Simulation summary

* LiAg3Cl4 (C2/m), (100) facet, d_slab = 12.8 Å: HSE06@PBE E_vac − E_CBM 4.1 eV
* Pb4TeSSe2 (P4mm), (110) facet, d_slab = 15.4 Å: PBE E_vac − E_CBM 4.0 eV
* Ga2AlP3 (Imm2), (010) surface, 11.7 Å film: PBE E_vac − E_CBM 4.3 eV
* zincblende aluminium arsenide (F-43m), (110) facet, d_slab = 6.1 Å: PBE E_vac − E_CBM 5.0 eV [experiment: AlAs (zincblende, F-43m): electron affinity = 3.5 eV (298 K)]
* ordered GeTe0.25S0.75, 2D form: PBE E_vac − E_CBM 3.3 eV
* ordered Hf0.5Ti0.5S2 (Cmmm), (010) facet, d_slab = 8.4 Å: HSE06 E_vac − E_CBM 5.5 eV
* InGaS2 (P63mc), sheet, 1 layer: r2SCAN+D3(BJ) (remark: doubtful) E_vac − E_CBM 4.4 eV
* silver(I) perrhenate (I41/a), (001) facet, d_slab = 11.3 Å: SCAN E_vac − E_CBM 5.2 eV
* rock-salt RbBr (Fm-3m), (110) surface, 7.3 Å film: PBEsol E_vac − E_CBM 1.7 eV
* Bi2Te2Se (R-3m), sheet, 3 layers: PBE+D3(BJ) E_vac − E_CBM 4.6 eV
* SnPtS2Se2 (C2/m), 2D form, 2 monolayers: optB86b-vdW E_vac − E_CBM 5.1 eV
* β-NaFeO2-type zinc germanium dinitride, (100) facet, d_slab = 13.8 Å: PBE+D3(BJ) E_vac − E_CBM 4.4 eV